Simulation summary

ωB97X-D3(BJ) run on gas-phase proton-transfer reaction RhCl(CO)2 + HCOOH → Rh(HCOO)(CO)2 + HCl finished: activation entropy at 298 K and 1 bar relative to the separated reactants on the singlet surface = -181.7 J/(mol K), zero-point vibrational energy contribution to the enthalpy of activation from separated reactants along the singlet path = -7.9 kJ mol⁻¹
harmonic transition-state theory on rev-vdW-DF2 run on Ta(NH3)I4* decomposition to TaI4* and NH3* over the N-terminated (10-11) facet of epsilon-TaN (remark: this method missed its lab check on barriers) finished: log10(k1/s⁻¹), forward step, T = 200 °C = 8.4, log10(k1/s⁻¹), forward step, T = 300 °C = 9.4, log10(k1/s⁻¹), forward step, T = 400 °C = 10.1, base-10 logarithm of the per-site reverse rate constant in s⁻¹ at 300 °C and unit coverages = 3.5
harmonic transition-state theory on RPBE//rev-vdW-DF2 run on elementary step NH3* → NH2* + H* on the Ru/Si-terminated (110) surface of RuSi in the CsCl structure type finished: log10(k1/s⁻¹), forward step, T = 200 °C = -1.2, log10(k1/s⁻¹), forward step, T = 300 °C = 1.2, log10(k1/s⁻¹), forward step, T = 400 °C = 2.8, base-10 logarithm of the per-site reverse rate constant in s⁻¹ at 300 °C and unit coverages = 6.1, log10 of the reactive sticking coefficient at 300 °C = -10.5
r2SCAN+rVV10 run on pristine tantalum (110) substrate, surface Ta atom (bonded to 10 Ta, and to C and O of the adsorbate; 0.1 Å above the adsorbate-free surface's top heavy atom; one of 4 alike) beside the adsorbed product of the step Ru(dmbd)(CO)3 → Ru(dmbd)(CO)2* + CO* (dmbd = 2,3-dimethylbutadiene), adsorbed at a surface density of 0.81 × 10¹⁴ per cm² (remark: the product may have lower forms) finished: d_min(Ta–Ta) = 2.81 angstrom, d_max(Ta–Ta) = 3.39 angstrom, length of the Ta-C bond to the adsorbed species = 2.26 angstrom, length of the Ta-O bond to the adsorbed species = 2.31 angstrom
r2SCAN+rVV10 run on otherwise H-saturated Ge(110) surface, band of the rock of CH3 bonded to Si (mixed with the wag of SiH2 bonded to C and Ge; 2 modes per cell) at the reacting site after the step SiH3CH3(g) → SiH2CH3* + H* (at two bonded surface atoms (bare Ge and bare Ge)), lateral cell size 1.4 nm² (remark: not checked against measurements; this method's intensities are noisy on Si and Ge, and weak ones by twofold or more; the product may have lower forms) finished: IR intensity per cell from the dynamic dipole normal to the surface = 94 km/mol
r2SCAN with HSE06 band edges run on Pb2ZrTiO6 (R3m, rhombohedral), tin-on-lead substitution, Wyckoff 3a site, 9-fold coordinated by O, mean neighbour distance 2.77 Å (remark: such peaks were too low in GaN) finished: photoluminescence peak energy for radiative recombination of a conduction-band electron with the defect in charge state +2 = 0.73 eV
ωB97M-V//ωB97X-D3(BJ) run on gas-phase fragmentation of the TaFCl3⁻ anion to TaCl3⁻ and atomic fluorine (remark: not checked against measurements; spin-contaminated; a ground state's spin is unsure) finished: reaction energy for dissociation at 0 K = 6.51 eV
CCSD(T)//ωB97X-D3(BJ) run on the gas-phase protolysis Al(CH3)2Cl + CH3OH → Al(CH3O)(CH3)Cl + CH4 finished: enthalpy of reaction at 298 K = -142.2 kJ mol⁻¹